Computed values

NbRhPtPd (I-4m2) | r2SCAN meta-GGA | basal-plane ρe-ph at 300 K: 21.26 micro-ohm cm | c-axis ρe-ph at 300 K: 19.54 micro-ohm cm | dimensionless electron–phonon coupling λel-ph: 0.474 | electron mean free path (EMFP) at 300 K: 6.838 nm
trigonal GaZn2Y3 (P-3m1, #164) | r2SCAN meta-GGA | basal-plane ρe-ph at 300 K: 43.10 micro-ohm cm | c-axis ρe-ph at 300 K: 47.89 micro-ohm cm | dimensionless electron–phonon coupling λel-ph: 0.401 | electron mean free path (EMFP) at 300 K: 4.338 nm
hexagonal Cu5Mg (P6/mmm, #191) | r2SCAN meta-GGA | basal-plane ρe-ph at 300 K: 8.775 micro-ohm cm | c-axis ρe-ph at 300 K: 5.066 micro-ohm cm | dimensionless electron–phonon coupling λel-ph: 0.358 | electron mean free path (EMFP) at 300 K: 14.29 nm
rhombohedral Cu2LiSr (R-3m, #166) | r2SCAN meta-GGA | basal-plane ρe-ph at 300 K: 9.880 micro-ohm cm | c-axis ρe-ph at 300 K: 18.23 micro-ohm cm | dimensionless electron–phonon coupling λel-ph: 0.211 | electron mean free path (EMFP) at 300 K: 16.22 nm
trigonal Ga2Mo3VC2 (P3m1, #156) | r2SCAN meta-GGA | basal-plane ρe-ph at 300 K: 28.86 micro-ohm cm | c-axis ρe-ph at 300 K: 171.2 micro-ohm cm | dimensionless electron–phonon coupling λel-ph: 0.895 | electron mean free path (EMFP) at 300 K: 2.923 nm
V2AsC MAX phase | DFT (PBEsol) | basal-plane ρe-ph at 300 K: 33.10 micro-ohm cm | c-axis ρe-ph at 300 K: 21.44 micro-ohm cm | dimensionless electron–phonon coupling λel-ph: 0.454 | electron mean free path (EMFP) at 300 K: 4.321 nm [experiment: resistivity = 130 μΩ cm (300 K)]
tetragonal AgBaSi3 (I4mm, #107) | r2SCAN meta-GGA | basal-plane ρe-ph at 300 K: 15.87 micro-ohm cm | c-axis ρe-ph at 300 K: 91.44 micro-ohm cm | dimensionless electron–phonon coupling λel-ph: 0.434 | electron mean free path (EMFP) at 300 K: 9.410 nm
rhombohedral Au3Ba2 (R-3m, #166) | r2SCAN meta-GGA | basal-plane ρe-ph at 300 K: 32.34 micro-ohm cm | c-axis ρe-ph at 300 K: 37.99 micro-ohm cm | dimensionless electron–phonon coupling λel-ph: 0.335 | electron mean free path (EMFP) at 300 K: 7.107 nm
hexagonal Sn2Ti3Zr3Si (P-62m, #189) | DFT (PBEsol) (remark: doubtful) | basal-plane ρe-ph at 300 K: 88.52 micro-ohm cm | c-axis ρe-ph at 300 K: 25.40 micro-ohm cm | dimensionless electron–phonon coupling λel-ph: 0.186 | electron mean free path (EMFP) at 300 K: 6.417 nm
trigonal B4N3As (P3m1, #156), ε_biax = +2.4% in the (0001) plane | r2SCAN meta-GGA | basal-plane ρe-ph at 300 K: 55.73 micro-ohm cm | c-axis ρe-ph at 300 K: 128.4 micro-ohm cm | electron mean free path (EMFP) at 300 K: 7.811 nm
NiAs-type TiAs, under 2 GPa pressure | r2SCAN meta-GGA | basal-plane ρe-ph at 300 K: 46.93 micro-ohm cm | c-axis ρe-ph at 300 K: 20.76 micro-ohm cm | dimensionless electron–phonon coupling λel-ph: 0.334 | electron mean free path (EMFP) at 300 K: 4.162 nm
tetragonal CuZr4 (I4/mmm, #139), same cell size and shape as Zr4Ag | r2SCAN meta-GGA | basal-plane ρe-ph at 300 K: 91.74 micro-ohm cm | c-axis ρe-ph at 300 K: 132.2 micro-ohm cm | dimensionless electron–phonon coupling λel-ph: 0.895 | electron mean free path (EMFP) at 300 K: 2.444 nm